First-principles data

SbP3O9 (Cc); r2SCAN; occupation n_5s per Sb atom 1.7; barycentre of the filled part of the Sb 5s band referenced to the valence band edge Ev -5.16 eV; occupation n_5p per Sb atom 1.3; barycentre of the filled part of the Sb 5p band referenced to the valence band edge Ev -4.99 eV; occupation n_3p per P atom 1.1; barycentre of the filled part of the P 3p band referenced to the valence band edge Ev -6.21 eV
U2Ni21B6 (uranium nickel boride) (Fm-3m); r2SCAN; occupation n_2p per B atom 2.8; boron 2p band centre (filled states only, Fermi level at zero) -4.76 eV
intermetallic Mn3RuIr12 (P4/mmm); r2SCAN; occupation n_3d per Mn atom 5.6; manganese 3d band centre (filled states only, Fermi level at zero) -2.87 eV; occupation n_4d per Ru atom 7.2; ruthenium 4d band centre (filled states only, Fermi level at zero) -3.52 eV; occupation n_5d per Ir atom 7.9; iridium 5d band centre (filled states only, Fermi level at zero) -3.62 eV
intermetallic La2CuIn3 (Pmm2); r2SCAN; occupation n_5d per La atom 2.1; lanthanum 5d band centre (filled states only, Fermi level at zero) -1.92 eV; occupation n_4f per La atom 0.1; lanthanum 4f band centre (filled states only, Fermi level at zero) -1.32 eV; occupation n_3d per Cu atom 9.7; copper 3d band centre (filled states only, Fermi level at zero) -2.90 eV
ordered YNi2Sn0.5Ge1.5 (P-4m2); r2SCAN; occupation n_5p per Sn atom 2.8; tin 5p band centre (filled states only, Fermi level at zero) -3.96 eV; occupation n_4s per Ge atom 1.4; germanium 4s band centre (filled states only, Fermi level at zero) -9.24 eV; occupation n_4p per Ge atom 3.1; germanium 4p band centre (filled states only, Fermi level at zero) -3.52 eV
intermetallic AcAg2Zn3 (P6/mmm); r2SCAN; occupation n_6d per Ac atom 3.0; actinium 6d band centre (filled states only, Fermi level at zero) -2.20 eV; occupation n_5f per Ac atom 0.5; actinium 5f band centre (filled states only, Fermi level at zero) -3.04 eV; occupation n_4d per Ag atom 9.8; silver 4d band centre (filled states only, Fermi level at zero) -5.31 eV
BaCe(PO4)2 (C2); r2SCAN; occupation n_3p per P atom 1.0; barycentre of the filled part of the P 3p band referenced to the valence band edge Ev -4.59 eV; occupation n_2p per O atom 4.9; barycentre of the filled part of the O 2p band referenced to the valence band edge Ev -2.31 eV
Y2PtAs2 (yttrium platinum arsenide) (P63mc); r2SCAN; occupation n_4d per Y atom 1.9; yttrium 4d band centre (filled states only, Fermi level at zero) -3.18 eV; occupation n_5d per Pt atom 8.9; platinum 5d band centre (filled states only, Fermi level at zero) -3.79 eV; occupation n_4s per As atom 1.5; arsenic 4s band centre (filled states only, Fermi level at zero) -11.42 eV